DFT results

Q: What does ωB97X-D3(BJ) give for gaseous ScCl2(NiPr2) (name: dichloro(diisopropylamido)scandium)?
A: The Hirshfeld atomic charge of Sc is 0.51 e, the Hirshfeld charge on each Cl atom is -0.30 e and the net Hirshfeld charge on the diisopropylamido (NiPr₂) ligand is 0.09 e.